- Zn-Zr co-doped wurtzite AlN with 16.7% Zn and 16.7% Zr on the cation sites, stress-free, single Al₃₂Zn₈Zr₈N₄₈ special quasirandom structure, collective polarization reversal through the hexagonal-BN-like intermediate: HSE06 on r2SCAN+rVV10 geometries calculated band gap (at the transition state) 1.6 eV